With PBEsol, we obtain for CoRuCu10 in Cm, No. 8 (Imm2 atomic arrangement) a volume per atom of 11.5 Å³/atom. Calculations on Bi3SbTe6 in R-3m, No. 166 (pressure: 4 GPa) with r2SCAN+rVV10 yield a volume per atom of 31.5 Å³/atom. With HSE06, we obtain for Au2Pb3 in P63/mmc, No. 194 (under biaxial strain of +1% in the (0001) plane) a volume per atom of 27.1 Å³/atom. Calculations on YRu2Zn3 in P6/mmm, No. 191 with vdW-DF-cx yield a volume per atom of 16.2 Å³/atom.